Computed values

r2SCAN on r2SCAN+rVV10 geometries gives a Ru atom (bonded to 4 O) of intact adsorbed RuO4 on Ru(0001), with a full layer of H in fcc hollows (coverage 0.99 per nm²) (remark: at best metastable, as a reacted form is lower) a Ru Bader charge (ground state) of 2.01 e, an atoms-in-molecules (AIM) charge on Ru with the core vacancy present and its charge counted of 1.51 e and a number of electrons gained by the adsorbate on core-hole formation from Bader analysis, which overestimates the charge transfer of 1.10.